Calculated properties

compound; space group; system; method; remark; result
RuCoNiAl; -; (100) surface slab, about 7 Å thick, with Ti for the outermost Al; r²SCAN; -; magnetic moment 0.69 μB/atom
Pt8Pd; -; (110) surface slab, about 12 Å thick ({100} on the underlying cubic axes); MS1; -; work function 5.75 eV
Mg9InSn2; P4/mmm; neutral Sn interstitial, 24-atom cell, from the pure elements; r2SCAN+SOC; doubtful: it includes the strain energy of another functional's geometry; formation energy 2.25 eV
cubic NaCaCoH6; F-43m, cubic; (110)-oriented surface, 7.3 Å film; TASK; -; ionization potential 4.57 eV
trigonal HfVBr6; P-31m, trigonal; -; r2SCAN0; -; "calculated widest gap near the Fermi level 3.495 eV; calculated gap between filled and empty levels 3.495 eV; largest spin moment on one atom 2.625 μB"
tetragonal Fe2CoPd; P4/mmm, tetragonal; -; SevenNet-l3i5 (machine-learned potential); -; bulk modulus 130 GPa
Ti2SnN; R3m; -; PBEsol; -; bulk modulus 158 GPa
monoclinic Hf4PtCu; P2/m, monoclinic; -; r²SCAN; -; density of states within about 0.4 eV of the Fermi level 0.614 states/eV per atom
monoclinic InAl2GaP3Sb; Pm, monoclinic; -; PBEsol; -; formation energy -0.28 eV/atom
Co2Pt; I41/amd; (001) surface, 21.9 Å film; PBEsol; -; surface energy 2.37 J/m2
LaScAl2O6; Imm2; (100) surface, 5.3 Å film; PBEsol; -; "mean distance to the nearest neighbour 1.913 Å; shortest distance between two atoms 1.814 Å"
monoclinic HfZr3S6Se2; P2/m, monoclinic; Ta_Zr (site 3 of 3), 1 in 6; r2SCAN+D3(BJ); -; "lattice constant a 6.316 Å; lattice constant b 3.653 Å; lattice constant c 11.94 Å; mean distance from the doped site to its 6 nearest neighbours 2.526 Å; change in volume per atom -2.111 %"
hexagonal LaZnSn; P63/mmc, hexagonal; -; rev-vdW-DF2; -; density of states within about 0.4 eV of the Fermi level 0.278 states/eV per atom
orthorhombic Ni8AgCu4Sn3; Pmmm, orthorhombic; In_Sn (site 1 of 2), 1 in 6; r2SCAN+rVV10; -; density of states within about 0.4 eV of the Fermi level 0.450 states/eV per atom
WC-type HfS; P-6m2; -; r2SCAN+SOC; -; calculated band gap 0.00 eV
trigonal SrMgAu2Ga2; P-3m1, trigonal; (10-10)-oriented surface, 11.6 Å film; HSE06; -; calculated band gap 0.00 eV